formula  symmetry  system  functional  result
hexagonal Rb2KAs  P63/mmc  neutral interstitial hydrogen, 32-atom supercell  HSE06  computed largest E_g near the Fermi energy 0.764 eV; computed HOMO-LUMO gap 0.000 eV
rhombohedral Au3Al2  R-3m  (0001) surface plane, 10.3 Å thin film  PBEsol  surface energy per unit area 1.01 J m-2